Simulation summary

We ran r2SCAN on an O atom (bonded to 1 In, 1 Ga and 2 Zn; 2.88 Å from the defect) at an O vacancy holding one H (charge -1; as H on metal; the missing O was bonded to 2 In and 1 Ga; nearest metals In at 1.4 Å, In at 2.1 Å, Ga at 2.7 Å, Ga at 3.2 Å and Zn at 3.2 Å) in low-density amorphous InGaZnO₄ (5.53 g/cm³) (remark: not checked against measurements; a learned potential made the glass; it may ionize in a larger cell; metals trap two of the electrons, and in HSE06 such forms are almost never as stable as charge +1; without the cell's charged background, about 0.2 eV higher per unit of positive charge; with the core hole its sign may differ) and found that its initial-state O 1s binding-energy shift (relative to its element's mean in the defect-free film) is 0.34 eV and its initial-state O 1s binding-energy shift (relative to the same atom without the defect) is -0.15 eV.